Calculated properties

formula; space group; case; functional; remark; result
Ir(CH2CCH2) adsorbed on the Ir (211) facet; -; -; rev-vdW-DF2; -; "net Bader charge on the adsorbate -0.12 e; work function change on adsorption (one adsorbate per 1.09 nm²) -0.57 eV; highest harmonic wavenumber of the adsorbate 3056 cm-1"
MoO(N(CH3)2)(ads) on Mo(111); -; -; rev-vdW-DF2; -; "net Bader charge on the adsorbate -0.98 e; work function change on adsorption (one adsorbate per 1.2 nm²) -0.41 eV; highest harmonic wavenumber of the adsorbate 2985 cm-1"
bare (010) surface of NiSi (space group Pnma, b < a and b < c); -; "Sn atom (in Cl2Sn; bonded to 2 Cl, and to Si of the surface) of reacted SnCl4 (split into Cl2Sn (on Ni and Si) and 2 × Cl (on Si)), coverage 0.89 per nm²"; RPBE ΔSCF on r2SCAN+rVV10 geometries; "its lab check passed, but had no case like this; the thin slab distorts; the surface is metastable, as it has a lower form; its calibration, in a metal, may not carry over; other products may be lower"; core-level Sn 3d5/2 binding energy (from the Fermi level, calibrated to one measured line) 485.62 eV
amorphous TiB2 with one Ti atom replaced by Al; -; mean over sites; RPBE on r2SCAN geometries; "not checked against measurements; a learned potential made the glass; sites were chosen for an easy hop of the host's atom"; binding energy to a neighbouring Ti vacancy (positive if they attract) 0.11 eV
TiSi2; No. 70; vacancy-assisted Ag migration, on Ti's site, paired with a vacancy of Ti, axes a < b < c, rich limits set by the pure elements or spontaneous vacancies, ignoring other compounds; DFT (r2SCAN); "this method missed its lab check; an upper bound; diffusion in real samples may be far faster"; "activation energy of diffusion with equilibrium vacancies (Ti-rich) 7.93 eV; activation energy of diffusion with equilibrium vacancies (Si-rich) 6.35 eV"
(Mg, Ta)-codoped w-AlN with Mg on 25% and Ta on 12.5% of cation sites; -; (0001) film at -1% biaxial strain, one quasi-random Al30Mg12Ta6N48 cell; r2SCAN+rVV10; -; "mean Bader charge of Al 2.50 e; mean Bader charge of Ta 2.50 e; mean Bader charge of Mg 1.69 e; mean Bader charge of N -2.29 e"
reaction SiCl2I* → SiClI* + Cl* on Si-terminated ZrSi2(021) (axes c < a < b); -; -; optB88-vdW//rev-vdW-DF2; not checked against measurements; reaction energy (each species adsorbed separately) -0.66 eV
Ag; Fm-3m; -; hybrid DFT (HSE06); not checked against measurements; "ballistic conductance per area (across the (001) plane) 0.849 ×10¹⁵ S/m²; ballistic conductance per area (across the (110) plane) 0.905 ×10¹⁵ S/m²; ballistic conductance per area (across the (111) plane) 0.866 ×10¹⁵ S/m²; ballistic conductance per area (mean over all planes) 0.878 ×10¹⁵ S/m²"
AlN(0001) with NH2 (θ = 3/4) and NH3 (θ = 1/4) coadsorbed on separate top-layer Al atoms; -; "F atom (in C4HF5; bonded to C; F-C 1.32 Å; one of 2 alike) of reacted hexafluorobutadiene (split into C4HF5 (with H from the slab, on N) and F (with no bond to the surface)), coverage 1.00 per nm²"; PBEsol ΔSCF on r2SCAN+rVV10 geometries; "not checked against measurements; the slab has an unscreened polarization field; other products may be lower"; core-level F 1s binding-energy shift (relative to F bonded to C in gaseous C4F6, 1.31 Å from its heavy neighbour) -2.81 eV
o-HfO2; No. 29; N(O)–H(i) pair, in its lowest form at each charge; DD-r2SCAN; "its two charges lie on unlike sites or axes; not checked against measurements"; "transition level above valence band (0/-2) 5.05 eV; pressure coefficient of the transition level's height above the valence band (0/-2) 13 meV/GPa; pressure coefficient of the transition level's depth below the conduction band (0/-2) -1 meV/GPa"
MgCu2-type HfMo2; -; r2SCAN structure; LAK; -; product ρλ of resistivity and mean free path (constant mean free path) 12.4 ×10⁻¹⁶ Ω m²
aqueous-phase Si–Si bond scission by water (aided by NH3) in the SiH2(SiH3)-SiH3 cluster model of Si; -; 3 further explicit waters, etchant at 1 mol/L, associative path; ωB97M-V/SMD//B3LYP-D4; this method missed its lab check; "gas-phase electronic part of the Gibbs energy barrier at 25 °C 68.4 kJ/mol; continuum solvation part of the Gibbs energy barrier at 25 °C -44.5 kJ/mol; zero-point part of the Gibbs energy barrier at 25 °C 8.2 kJ/mol; thermal enthalpy part of the Gibbs energy barrier at 25 °C -0.7 kJ/mol; entropic (-TΔS) part of the Gibbs energy barrier at 25 °C 53.7 kJ/mol"
gas-phase reaction e + BaH → H⁺ + Ba + 2e; -; -; ωB97M-V//ωB97X-D3(BJ); not checked against measurements; thermochemical threshold energy at 0 K 15.44 eV
gaseous GeMe3(NCO); -; name: (isocyanato)trimethylgermane; PBE0-D3(BJ)//ωB97X-D3(BJ); not checked against measurements; "vertical ionization energy 9.73 eV; adiabatic ionization energy 9.31 eV"
gaseous Mo(MeCp)⁻; -; septet, anion of: (methylcyclopentadienyl)molybdenum; PBE0-D3(BJ)//ωB97X-D3(BJ); the singlet is spin-contaminated, so the true gap may differ much; electronic energy of the singlet relative to the septet 0.71 eV
the gas-phase reaction Si(NMe2)3(acac) → Si(NMe2)3 + acac; -; acac: acetylacetonato; r2SCAN-D4//PBE0-D3(BJ); not checked against measurements; bond dissociation enthalpy at 298 K 395.2 kJ/mol
low-density non-crystalline SiO2; -; one Ne atom, at one cell's bottleneck, centred 2.95 Å from the nearest atom of the undisturbed glass, closest contact Ne to O 2.96 Å; r2SCAN on r2SCAN+rVV10 geometries; "not checked against measurements; the glass is a bond-switching model; the top is approximate, as no saddle converged"; "barrier to permeation (highest point of the easiest path through the glass, relative to the free gas) -0.03 eV; barrier to diffusion (highest point of the easiest path through the glass, relative to the lowest site) 0.02 eV"
pristine W(110); -; "reaction C4H10O3P* + H2O → BuPO3H2 + OH* at a full inhibitor layer of butylphosphonic acid (bound by BuPO3H2 → PC4H10O3* + ½ H2; 5.4 per nm²), 1.48 nm² cell"; r2SCAN+rVV10; -; Bader charge of the reacting H atom at the transition state 0.65 e
gaseous tantalum pentaiodide (TaI5); -; "I atom (bonded to Ta; I-Ta 2.71 Å; one of 2 alike), isolated molecule"; r2SCAN on r2SCAN+rVV10 geometries; -; "Bader charge of I (ground state) -0.39 e; Bader charge of I (with the core hole, counting its charge) 0.13 e"
PtAl; No. 198; 0.2 at.% excess Pt; PBEsol + transition-state theory with r2SCAN vibrations; "the same calculation in r2SCAN missed its lab check on diffusion in compounds; a lower path may exist"; "Arrhenius activation energy at 300 °C of the net-transport (not tracer) diffusivity of Pt 2.03 eV; log10 of the net-transport (not tracer) diffusivity of Pt in cm²/s at 100 °C -32.1; log10 of the net-transport (not tracer) diffusivity of Pt in cm²/s at 300 °C -22.6; log10 of the net-transport (not tracer) diffusivity of Pt in cm²/s at 400 °C -19.9"
surface decomposition of CH2NH2* to CH2NH* + H* on the Si termination of TaSi2(10-12); -; -; RPBE//rev-vdW-DF2; -; activation barrier from the adsorbed reactant 1.33 eV
non-crystalline In–Ga–Zn oxide with [In]:[Ga]:[Zn] = 1:3:2; -; "O atom (bonded to 1 In and 2 Zn; 3.84 Å from the defect) at interstitial H (charge -1; as a hydroxyl; nearest metals Zn at 2.4 Å, Zn at 2.5 Å, Ga at 2.5 Å, Zn at 2.8 Å and In at 3.1 Å)"; HSE06 on r2SCAN geometries; "such values missed their lab check; a learned potential made the glass; metals trap two of the electrons, and in HSE06 such forms are almost never as stable as charge +1; includes a lasting rearrangement of the glass"; quadrupole coupling C_Q of ¹⁷O 5.77 MHz
amorphous InGaZnO4 (a-InGaZnO4); -; "Zn atom (bonded to 4 O; 3.28 Å from the defect) at interstitial H (charge +1; as a hydroxyl; nearest metals Ga at 2.4 Å, Ga at 2.5 Å, In at 2.5 Å, In at 2.6 Å and Zn at 3.3 Å)"; HSE06 on r2SCAN geometries; "such values missed their lab check; a learned potential made the glass"; quadrupole coupling C_Q of ⁶⁷Zn -21.3 MHz
substitutional F on the O site in amorphous In-Ga-O (In:Ga = 1:5); -; at an O site originally bonded to Ga at 1.84 Å, Ga at 1.87 Å, In at 2.09 Å, Fermi level at the conduction band minimum, against ½F2 and ½O2; HSE06 (relaxed in HSE06); "a learned potential made the glass; not checked against measurements; one site in one model; includes a lasting rearrangement of the glass"; formation energy (charge +1) -0.30 eV
substitutional N on the O site in amorphous Ga-Zn-O (Ga:Zn = 1:5); -; at an O site originally bonded to Zn at 1.93 Å, Zn at 1.95 Å, Zn at 1.95 Å, Zn at 2.02 Å; hybrid DFT (HSE06); "a learned potential made the glass; not checked against measurements, and a related check on crystals missed; a single hole may be bound too weakly; one site in one model"; effective correlation energy U 0.34 eV
initially bare TiN(100), after adsorbing 8.4 Br per nm²; -; 0.71 nm² cell; r2SCAN+rVV10; -; "work function 5.78 eV; change in work function from the unmodified surface 2.98 eV"
hexagonal La2O3; No. 164; H(i)–H(i) pair, charge +2, at a 4-fold site of O, C1 but nearly Cs symmetry, local vibrational mode: the 5th highest of 6, shared by the defect's H and H; DFT (r2SCAN); -; "harmonic wavenumber 991 cm-1; harmonic wavenumber (D in place of H at both of the defect's H) 714 cm-1"
monoclinic ZrO2; -; N(O)–Va(O) pair, charge -1, on the O site with 4 Zr at 2.15 to 2.27 Å, atom: N with 4 Zr at 2.10 to 2.23 Å and 2 O at 2.58 to 2.69 Å, part of the defect; DFT (r2SCAN); -; Bader charge of N (ground state) -1.72 e
gas-phase dissociation HfCl4(NMe3) → HfCl3(NMe3) + Cl; -; -; r2SCAN-D4//ωB97X-D3(BJ); not checked against measurements; bond dissociation energy at 0 K 5.10 eV
(Ca, Ta)-codoped w-GaN with Ca on 16.7% and Ta on 8.33% of cation sites; -; stress-free, one quasi-random Ga36Ca8Ta4N48 cell; DFT (r2SCAN); not checked against measurements; "static permittivity perpendicular to c (at fixed strain) 11.06; static permittivity along c (at fixed strain) 12.61"
near-interfacial H_i defect in an a-HfO2/a-InGa3Zn2O8 stack; -; 0.2 Å into the amorphous InGa3Zn2O8 from interface 1, bonded to 1 O at charge +1, bonded to 1 Hf + 1 Zn at charge -1, Fermi level at the VBM of amorphous InGa3Zn2O8, against H2 molecules; DFT (r2SCAN); "one site in one model; not checked against measurements"; "formation energy (charge +1) -2.70 eV; formation energy (charge 0) 2.00 eV; formation energy (charge -1) 3.52 eV"
a 5-atom Au cluster on bare tetragonal W2N(001), of the β-Mo2N type; -; lowest form found, unreacted with the surface; DFT (PBEsol); "the same calculation in r2SCAN+rVV10 missed its lab check; the surface is metastable, as it has a lower form"; "binding energy per atom against isolated adatoms (positive if bound) -0.01 eV; energy to detach one atom as an isolated adatom 0.39 eV; energy per atom relative to the bulk metal -0.45 eV; binding energy per atom against free atoms (positive if bound) 4.19 eV; energy to split into adsorbed clusters of 3 and 2 atoms 1.79 eV"